We ran HSE06@PBE on LiSbS₂ in R3̄m (fixed LiSbSe₂ cell) and found that its theoretical band-gap energy is 1.5 eV.
When ZrTi₅N₄O₆ in Cm ((001) in-plane biaxial strain of +1%) is calculated with PBE, the theoretical band-gap energy is 1.7 eV.